Calculated properties

## vacancy-ordered double perovskite potassium hexachlorotitanate(IV)
r2SCAN+rVV10 results
formation enthalpy: -2.15 eV/atom
experiment: formation enthalpy = -2.012 eV/atom

## ordered Sc4.5Al1.5N (space group P4/mmm, tetragonal)
r2SCAN results
formation enthalpy: -0.92 eV/atom

## ordered K2SiTe0.125Se0.875S2 (space group Cm, monoclinic)
r2SCAN+rVV10 results
formation enthalpy: -1.23 eV/atom

## Ga7AlSe20 (space group Cm)
rev-vdW-DF2 results
formation enthalpy: -0.41 eV/atom

## ordered K0.5Na1.5Al2Se3 (space group C2/m, monoclinic)
r2SCAN+rVV10 results
formation enthalpy: -1.14 eV/atom

## In4Ni2Sc3 (space group P-6, hexagonal)
BEEF-vdW results
formation enthalpy: -0.43 eV/atom

## C2ONSF (space group Pca21, orthorhombic)
r2SCAN+rVV10 results
formation enthalpy: -0.51 eV/atom

## Y7Lu8SbO24 (space group P-3m1, trigonal)
r2SCAN0 results
formation enthalpy: -3.64 eV/atom

## In2Zn2S5 (space group R3m, rhombohedral)
r2SCAN+rVV10 results
formation enthalpy: -0.78 eV/atom

## MoSb2O6 (space group P-1, triclinic)
r2SCAN results
formation enthalpy: -1.73 eV/atom

## AlNd2Ge2As4 (space group C2/m, monoclinic)
r2SCAN results
formation enthalpy: -0.52 eV/atom

## K2MgMo2O8·2H2O (space group P-1, triclinic)
r2SCAN+rVV10 results
formation enthalpy: -2.01 eV/atom

## Pd6ZrLi (space group P4/mmm, tetragonal)
r2SCAN results
formation enthalpy: -0.57 eV/atom

## Ga4Mg7Sm3 (space group C2/m, monoclinic)
r2SCAN results
formation enthalpy: -0.40 eV/atom

## SrCu2GeSe4 (space group Ama2)
r2SCAN results
formation enthalpy: -0.81 eV/atom

## SnZnAsP (space group Cc, monoclinic)
r2SCAN+rVV10 results
formation enthalpy: -0.26 eV/atom

## bcc elemental barium
r2SCAN results
formation enthalpy: 0.00 eV/atom

## Pd40CoMg8Sb7 (space group I4/mmm, tetragonal)
r2SCAN results
formation enthalpy: -0.45 eV/atom

## Cu4Li5P6 (space group Immm, orthorhombic)
r2SCAN results
formation enthalpy: -0.52 eV/atom

## ordered CdTe0.5Se0.5 (space group P-4m2, tetragonal)
r2SCAN results
formation enthalpy: -0.65 eV/atom

## Pt32N (space group P-43m, cubic), no spin
r2SCAN results
formation enthalpy: 0.06 eV/atom

## NdScSi (space group I4/mmm)
r2SCAN results
formation enthalpy: -0.71 eV/atom

## Ba2CN2F2 (space group P-3m1, trigonal)
HSE06 results
formation enthalpy: -2.21 eV/atom

## Co3Ba4O10 (space group Cmce, orthorhombic)
r2SCAN results
formation enthalpy: -2.11 eV/atom